- SbOF [Pnma]: HSE06 theoretical smallest direct band-gap energy Eg,dir 5.01 eV